formula & symmetry & system & functional & remark & result \\
\hline
TiNi2Al5 & I4/mmm & - & LDA & - & N(E) within ~0.4 eV of E$_{F}$ 0.327 states/eV per atom \\
ordered CdSn$_{0.5}$Si$_{0.5}$As$_{2}$ & I$\bar{4}$ & - & PET-OMat-S (machine-learned potential) & - & volume 27.2 Å³ per atom \\
Cu$_{2}$CdSiS$_{4}$ & I$\bar{4}$2m & Bi$_{Cd}$ center, 1 of 5 replaced & r²SCAN & - & net μ$_{spin}$ per cell 1 μ_B; maximum spin magnetic moment on a single atom 0.318 μ_B \\
Co$_{4}$Pd$_{3}$Ni$_{3}$ & P3m1 & - & SevenNet-l3i5 (machine-learned potential) & - & Hill shear modulus 62.71 GPa; isotropic Young's modulus in the Voigt–Reuss–Hill (VRH) scheme 169.9 GPa; elastic stiffness constant C$_{11}$ 294.6 GPa; elastic stiffness constant C$_{12}$ 166.3 GPa; elastic stiffness constant C$_{13}$ 119.0 GPa; elastic stiffness constant C$_{33}$ 361.4 GPa \\
Ge3Se2Te & P21/m & (010) surface, 8.1 Å film & HISS & - & computed VBM–CBM gap 1.03 eV \\
CdZn2SeTe2 & I-4m2 & - & PET-OMat-S (machine-learned potential) & without LO-TO splitting & ω$_{max}$(Γ) 185 cm⁻¹ \\
In$_{2}$GaAl$_{3}$Sb$_{6}$ & P1 & neutral Vac$_{Sb}$ center (site 1 of 3), supercell of 36 atoms & HSE & - & computed maximum gap around the Fermi energy 0.433 eV; computed electronic gap between occupied and empty levels 0.000 eV \\
trigonal CsFeMo2O8 & P-3 & Li_i (q = 0), 36-atom cell, from the pure elements & r2SCAN+rVV10 & not the ground state; doubtful: it includes the strain energy of another functional's geometry & E$_{form}$ -2.05 eV \\
ordered TiS$_{1.5}$Te$_{0.25}$Se$_{0.25}$ & Cm & - & r2SCAN+D3(BJ) & - & volume 20.6 Å³ per atom \\
VPtGa & I4mm & (110) facet, 9.8 Å slab & HSE & doubtful: it includes the strain energy of another functional's geometry & surface energy 1.85 J m⁻² \\
B$_{5}$N$_{3}$P$_{2}$ & Imm2 & - & optB86b-vdW & - & computed electronic gap between occupied and empty levels 0.199 eV \\
strontium metasilicate (SrSiO$_{3}$) & Pm$\bar{3}$m & Sn$_{Si}$ center, 1 of 8 replaced & MACE-MPA-0 (machine-learned potential) & - & substitutional energy 3.08 eV \\
Pt$_{3}$Al & I4/mcm & - & optB88-vdW & - & N(E) within ~0.4 eV of E$_{F}$ 0.516 states/eV per atom \\
BaAlGaB$_{2}$O$_{7}$ & R3 & - & HSE & - & computed VBM–CBM gap 6.10 eV \\
Pt$_{2}$Ni$_{3}$Sn$_{4}$ & P3m1 & - & HSE & - & N(E) within ~0.2 eV of E$_{F}$ 0.338 states/eV per atom \\
ZrHf3TaCo & Imm2 & - & GGA-PBEsol & - & enthalpy of formation -0.06 eV atom⁻¹ \\